- RuCo<sub>2</sub>CuAl<sub>4</sub>(100) slab (space group I4/mmm), 9.8-Å-thick slab: HSE03 (remark: doubtful) workfunction 4.86 eV
- Hf2NbAl (space group Cmcm), (010) surface, 4.9 Å film: TM workfunction 3.49 eV
- AgTeSe<sub>4</sub>(010) slab (space group P2/c), 7.9-Å-thick slab: optPBE-vdW workfunction 5.75 eV
- Hf<sub>2</sub>ZnC(10-10) slab (space group P6<sub>3</sub>/mmc), 14.0-Å-thick slab: r²SCAN+SOC workfunction 3.88 eV
- Bi2SbTe (space group R-3m), (10-10) surface, 8.0 Å film: DFT (PBEsol) workfunction 4.33 eV
- Sc<sub>6</sub>Zr<sub>2</sub>Ag, (10-10) surface slab, ~15 Å thick, indexed on the ordered crystal's axes, outermost Sc replaced by Y: hybrid DFT (HSE06) workfunction 3.53 eV
- Pd2CuSn4 (space group R-3m), (10-11) surface, 11.0 Å film: DFT (r2SCAN) workfunction 4.45 eV
- Ti<sub>3</sub>InN(100) slab (space group C2/m), 13.3-Å-thick slab: WC workfunction 3.63 eV